With r²SCAN+rVV10, we obtain for HfCp(NMe2)3 adsorbed on GaN(0001), with OH on three in four of the top Ga atoms and H2O on the rest (coverage 0.95 per nm², intact) (remark: not checked against measurements; the slab has an unscreened polarization field; the surface is metastable, as it has a lower form) an adsorption energy, negative when adsorption is favourable of -0.82 eV.
With ωB97M-V//r²SCAN+rVV10, we obtain for WF<sub>6</sub> adsorbed on OH-terminated amorphous Ta<sub>2</sub>O<sub>5</sub> (4.7 OH nm⁻²) (non-dissociative adsorption, θ = 0.79 nm⁻²) (remark: not checked against measurements; one small patch, and a learned potential made the glass; the surface is metastable, as it has a lower form) an adsorption energy, negative when adsorption is favourable of -1.19 eV.
Calculations on SiH3N(CH3)2 adsorbed on Ni-terminated δ-Ni2Si(100) (axes b < a < c) precovered with 5.7 Cl per nm² (1.05 nm² cell) with rev-vdW-DF2 (remark: this method missed its lab check on clean surfaces; the layer rearranges into a higher form than its reference, and a lower one may exist; it may split as it lands) yield a surface binding energy of the adsorbate, E<sub>b</sub> (negative if bound) of -1.71 eV.
With r²SCAN+rVV10//rev-vdW-DF2, we obtain for O3 adsorbed on Rh(211) precovered with 1.7 acac per nm² (1.78 nm² cell, acac: acetylacetonate) (remark: the same calculation in rev-vdW-DF2 missed its lab check on clean surfaces; the energy of spin polarization is rev-vdW-DF2's; an adsorbed state may be short-lived; only a state on top of the layer, and a chemisorbed one may have been missed; it may split as it lands; the slab's lower magnetic state isn't used) a surface binding energy of the adsorbate, E<sub>b</sub> (negative if bound) of -0.58 eV.
With optB88-vdW//rev-vdW-DF2, we obtain for CH<sub>3</sub>OH on CO/Mo(110) at a precoverage of 12.5 CO/nm² (A = 1.12 nm²) (remark: the same calculation in rev-vdW-DF2 missed its lab check on clean surfaces) a surface binding energy of the adsorbate, E<sub>b</sub> (negative if bound) of -0.41 eV and a ΔΔE_ads vs. clean surface (positive = weaker binding) of 0.46 eV.
With r²SCAN+rVV10, we obtain for isopropyl alcohol adsorbate on the bare Pd(111) surface (non-dissociative adsorption, θ = 0.95 nm⁻²) (remark: this method missed its lab check) an adsorption energy, negative when adsorption is favourable of -0.95 eV.
With RPBE//rev-vdW-DF2, we obtain for CH3 adsorbed on Al/Ni-terminated NiAl(110) precovered with 2.4 dmap per nm² (1.64 nm² cell, dmap: 1-dimethylamino-2-propoxide) (remark: the same calculation in rev-vdW-DF2 missed its lab check on clean surfaces; the layer rearranges into a lower form than its reference) a surface binding energy of the adsorbate, E<sub>b</sub> (negative if bound) of -0.74 eV.
With rev-vdW-DF2//r²SCAN+rVV10, we obtain for octafluorocyclobutane adsorbed on fluorinated wurtzite ZnO(10-10), with 11.9 F per nm² (non-dissociative adsorption, θ = 0.75 nm⁻²) (remark: not checked against measurements; the surface is metastable, as it has a lower form) an adsorption energy, negative when adsorption is favourable of -0.33 eV.
Calculations on Al(Me-amd)(C2H5)2 adsorbed on Al/Cu-terminated θ-CuAl2(101) (Me-amd: N,N'-dimethylacetamidinate) with r²SCAN+rVV10//rev-vdW-DF2 (remark: the same calculation in rev-vdW-DF2 missed its lab check) yield a surface binding energy of the adsorbate, E<sub>b</sub> (negative if bound) of -1.70 eV and a formation energy referenced to solid Al and gas-phase CH<sub>4</sub>, NH<sub>3</sub> and H<sub>2</sub> of 5.31 eV.
Calculations on N<sub>2</sub>O on Ru(0001) precovered with C(CH2)3 (trimethylenemethane) at 2.9 per nm² (1.02 nm² cell, tmm: trimethylenemethane) with optB88-vdW//rev-vdW-DF2 (remark: the same calculation in rev-vdW-DF2 missed its lab check on clean surfaces) yield a surface binding energy of the adsorbate, E<sub>b</sub> (negative if bound) of -1.05 eV.
Calculations on chlorine atom on Ru/Si-terminated RuSi(110) with the CsCl structure, precovered with O at 12.3 per nm² (A = 0.97 nm²) with optB88-vdW//rev-vdW-DF2 (remark: the same calculation in rev-vdW-DF2 missed its lab check on clean surfaces; the surface itself rearranges; the layer rearranges into a higher form than its reference, and a lower one may exist; an adsorbed state may be short-lived; the layer has a lower arrangement that the search missed; the search may have missed a lower arrangement of the layer; may include a further rebuilding of the surface) yield a surface binding energy of the adsorbate, E<sub>b</sub> (negative if bound) of -3.22 eV.
Calculations on CH<sub>3</sub>CH<sub>2</sub>CH<sub>3</sub> on the (100) surface of iridium with r²SCAN+rVV10//rev-vdW-DF2 (remark: the same calculation in rev-vdW-DF2 missed its lab check) yield a surface binding energy of the adsorbate, E<sub>b</sub> (negative if bound) of -0.58 eV and a formation energy referenced to gas-phase CH<sub>4</sub> and H<sub>2</sub> of 0.93 eV.
With optB88-vdW//rev-vdW-DF2, we obtain for SiH<sub>3</sub>N(CH<sub>3</sub>)<sub>2</sub>/Si-terminated NbSi<sub>2</sub>(10-12) with an Nb precoverage of 16.9 nm⁻² (A = 1.53 nm²) (remark: the same calculation in rev-vdW-DF2 missed its lab check on clean surfaces; the surface itself rearranges; the layer rearranges into a lower form than its reference; an adsorbed state may be short-lived; it may split as it lands; the layer is metastable) a surface binding energy of the adsorbate, E<sub>b</sub> (negative if bound) of -3.12 eV.
Calculations on Zr(NEtMe)4 adsorbed on β-Si3N4(0001) with 6.0 OH and 6.0 NH per nm² (non-dissociative adsorption, θ = 0.67 nm⁻²) with ωB97M-V//r²SCAN+rVV10 (remark: not checked against measurements; the surface is metastable, as it has a lower form; at best metastable, as a reacted form is lower in r2SCAN+rVV10) yield an adsorption energy, negative when adsorption is favourable of -0.99 eV.
Calculations on the Si-precovered (13.7 adatoms/nm²) mixed Co/Si termination of CoSi(100) with one Cl adatom added (A = 1.17 nm²) with rev-vdW-DF2 (remark: this method missed its lab check on clean surfaces) yield a surface binding energy of the adsorbate, E<sub>b</sub> (negative if bound) of -3.72 eV and a ΔΔE_ads vs. clean surface (positive = weaker binding) of -0.27 eV.
Calculations on acetylacetone (enol) adsorbed on fluorinated monoclinic ZrO2(001), with 7.5 bridging F per nm² (non-dissociative adsorption, θ = 0.93 nm⁻²) with HSE06-D3//r²SCAN+rVV10 (remark: not checked against measurements) yield an adsorption energy, negative when adsorption is favourable of -1.46 eV.